DFT results

Compound; Space group; Method; N(E) within ~0.4 eV of EF [states/eV per atom]; Spin polarisation near the Fermi level [%]; Highest spin moment of any atom [Bohr magnetons]
Pd4Ni; I4/m, No. 87; DFT (r2SCAN); 1.202; -58.48; 1.116